DFT results

* otherwise clean Si(001)-(2×1) surface, reaction CH2* → CH* + H* (decomposition of an adsorbed fragment; the group's H moves to a surface Si atom that is bonded to its site) bridging neighbouring atoms of two dimers in one row (Si and Si), 2.36 nm² cell: r2SCAN+rVV10 (remark: not checked against measurements) ΔE to the best-site product found -0.26 eV